Computed values

Q: What does rev-vdW-DF2 give for the band of the symmetric Mo-Cl stretch of Cl bonded to Mo (mixed with the skeletal bend at Mo bonded to two Cl, N and two O; one mode per cell) at the reacting site after the step O-MoOCl3* + NH3 → O-MoOCl2(NH2)* + HCl (earlier: MoOCl4 binds at O-H and loses Cl as HCl) on α-cristobalite SiO2(101) with 4.9 single silanols per nm² (1.6 nm² cell) (remark: not checked against measurements; the product may have lower forms; less sure, as it couples to atoms that were held)?
A: The infrared intensity (per cell, field normal to the surface) is 0.8 km/mol.